Compound	Space group	Functional	Remark	Result
monoclinic Na3Ag2AuC6	No. 12	HSE	-	G_VRH 20.17 GPa; Young's modulus E in the Hill approximation 51.85 GPa; enthalpy of mixing ΔH_mix from the P4/mmm end members NaAgC2 and NaAuC2 -2.089 meV atom⁻¹; Poisson's ratio (Hill) 0.285; polycrystalline longitudinal sound velocity 4.071 km s⁻¹; v_t (polycrystal) 2.232 km s⁻¹
hexagonal Ta4ZnGaC2	No. 187	SevenNet-l3i5 (machine-learned potential)	-	G_VRH 80.79 GPa; Young's modulus E in the Hill approximation 212.7 GPa; C11 265.0 GPa; C12 129.2 GPa; C13 156.8 GPa; C33 342.9 GPa
orthorhombic ordered La2YSb0.5P1.5	No. 38	PET-OMAD-S (machine-learned potential)	-	G_VRH 32.09 GPa; Young's modulus E in the Hill approximation 82.79 GPa; highest zone-center phonon frequency of the computed cell 248.9 cm⁻¹; enthalpy of mixing ΔH_mix from the P4/mbm end members La2YSb2 and La2YP2 15.61 meV atom⁻¹; Poisson's ratio (Hill) 0.290; polycrystalline longitudinal sound velocity 4.235 km s⁻¹
monoclinic MnBiS2	No. 12	r²SCAN	doubtful	G_VRH 16.81 GPa; Young's modulus E in the Hill approximation 46.62 GPa; Poisson's ratio (Hill) 0.387; polycrystalline longitudinal sound velocity 3.864 km s⁻¹; v_t (polycrystal) 1.662 km s⁻¹; Debye temperature (elastic) 198.4 K
cubic HfAuCuIn	No. 216	PET-OMAD-S (machine-learned potential)	-	G_VRH 28.00 GPa; Young's modulus E in the Hill approximation 78.49 GPa; C11 145.9 GPa; C12 127.1 GPa; C44 55.83 GPa; Poisson's ratio (Hill) 0.402
cubic aluminum vanadate (AlVO4)	No. 227	PET-OMAD-S (machine-learned potential)	-	G_VRH 35.38 GPa; Young's modulus E in the Hill approximation 100.4 GPa; highest zone-center phonon frequency of the computed cell 966.8 cm⁻¹; Poisson's ratio (Hill) 0.419
orthorhombic ZrSnS2Se2	No. 31	PET-OMat-S+D3(BJ) (machine-learned potential)	-	G_VRH 18.12 GPa; Young's modulus E in the Hill approximation 46.37 GPa; Poisson's ratio (Hill) 0.280
Co6Pt2Ni	C2/m	PET-OMat-S (machine-learned potential)	-	G_VRH 90.28 GPa; Young's modulus E in the Hill approximation 228.4 GPa; Poisson's ratio (Hill) 0.265; polycrystalline longitudinal sound velocity 4.790 km s⁻¹; v_t (polycrystal) 2.707 km s⁻¹; Debye temperature (elastic) 391.3 K
orthorhombic MgLaSn	No. 69	PET-OMat-S (machine-learned potential)	-	G_VRH 32.55 GPa; Young's modulus E in the Hill approximation 80.11 GPa; C11 88.16 GPa; C12 46.74 GPa; C13 18.97 GPa; C33 101.3 GPa
hexagonal Co3Zn	No. 187	MACE-MPA-0 (machine-learned potential)	-	G_VRH 73.34 GPa; Young's modulus E in the Hill approximation 191.7 GPa; C11 272.5 GPa; C12 130.7 GPa; C13 98.32 GPa; C33 288.5 GPa
MgZrAg	P4/nmm	MACE-MPA-0 (machine-learned potential)	-	G_VRH 29.38 GPa; Young's modulus E in the Hill approximation 76.93 GPa; C11 110.8 GPa; C12 48.98 GPa; C13 58.70 GPa; C33 67.99 GPa
tetragonal Ti5Ru	No. 123	SevenNet-0 (machine-learned potential)	doubtful: it relaxed to a cell whose proportions differ from the given one's by over 8%	G_VRH 21.59 GPa; Young's modulus E in the Hill approximation 60.74 GPa; C11 153.5 GPa; C12 112.0 GPa; C13 101.2 GPa; C33 102.0 GPa
monoclinic ordered Cd0.5Zn0.5S0.75Se0.25	No. 8	Stillinger-Weber (force field)	-	G_VRH 36.24 GPa; Young's modulus E in the Hill approximation 92.56 GPa; highest zone-center phonon frequency of the computed cell 434.6 cm⁻¹; Poisson's ratio (Hill) 0.277; polycrystalline longitudinal sound velocity 4.957 km s⁻¹; v_t (polycrystal) 2.753 km s⁻¹
monoclinic Si2GeO6	No. 5	r²SCAN	-	G_VRH 37.04 GPa; Young's modulus E in the Hill approximation 85.80 GPa; enthalpy of mixing ΔH_mix from the P3221 end members SiO2 and GeO2 10.22 meV atom⁻¹; polycrystalline longitudinal sound velocity 5.337 km s⁻¹; v_t (polycrystal) 3.400 km s⁻¹; Debye temperature (elastic) 473.9 K
SrPd4Bi2	P42/mnm	PET-OMat-S (machine-learned potential)	-	G_VRH 22.22 GPa; Young's modulus E in the Hill approximation 61.14 GPa; C11 91.67 GPa; C12 69.00 GPa; C13 77.21 GPa; C33 126.3 GPa
monoclinic ordered In0.8Ga0.2As0.8Sb0.2	No. 8	GGA-PBEsol	-	G_VRH 27.08 GPa; Young's modulus E in the Hill approximation 69.64 GPa; Poisson's ratio (Hill) 0.286; Vickers hardness H_V from an empirical formula 4.089 GPa; polycrystalline longitudinal sound velocity 4.015 km s⁻¹; v_t (polycrystal) 2.198 km s⁻¹
trigonal SrZn2F6	No. 162	GGA-PBEsol	-	G_VRH 25.69 GPa; Young's modulus E in the Hill approximation 69.04 GPa; C11 113.6 GPa; C12 64.77 GPa; C13 58.26 GPa; C33 84.31 GPa
trigonal TlCoBiCl6	No. 149	GGA-PBEsol	-	G_VRH 7.04 GPa; Young's modulus E in the Hill approximation 18.90 GPa; C11 38.68 GPa; C12 23.34 GPa; C13 14.74 GPa; C33 17.97 GPa
tetragonal BSi2P	No. 122	GGA-PBEsol	-	G_VRH 96.18 GPa; Young's modulus E in the Hill approximation 229.1 GPa; C11 221.6 GPa; C12 75.56 GPa; C13 74.79 GPa
monoclinic Si3Ge2C3	No. 5	GFN1-xTB (tight binding)	-	G_VRH 82.46 GPa; Young's modulus E in the Hill approximation 207.3 GPa; Poisson's ratio (Hill) 0.257; Vickers hardness H_V from an empirical formula 12.45 GPa; polycrystalline longitudinal sound velocity 8.055 km s⁻¹; v_t (polycrystal) 4.608 km s⁻¹
AuSnAs	C2	MACE-MPA-0 (machine-learned potential)	-	G_VRH 13.19 GPa; Young's modulus E in the Hill approximation 35.49 GPa; Poisson's ratio (Hill) 0.346; polycrystalline longitudinal sound velocity 2.614 km s⁻¹; v_t (polycrystal) 1.270 km s⁻¹; Debye temperature (elastic) 142.6 K
rhombohedral Sc2SbS	No. 166	SevenNet-l3i5 (machine-learned potential)	-	G_VRH 33.58 GPa; Young's modulus E in the Hill approximation 89.52 GPa; C11 129.6 GPa; C12 56.64 GPa; C13 76.88 GPa; C33 125.3 GPa
monoclinic Mo5Al	No. 12	SevenNet-0 (machine-learned potential)	-	G_VRH 25.82 GPa; Young's modulus E in the Hill approximation 74.41 GPa; Poisson's ratio (Hill) 0.441; polycrystalline longitudinal sound velocity 5.258 km s⁻¹; v_t (polycrystal) 1.708 km s⁻¹; Debye temperature (elastic) 230.4 K
Ba4In3GaBi4	P3m1	PET-MAD-S 1.6 (machine-learned potential)	-	G_VRH 14.61 GPa; Young's modulus E in the Hill approximation 38.12 GPa; C11 57.89 GPa; C12 20.67 GPa; C13 25.99 GPa; C33 36.89 GPa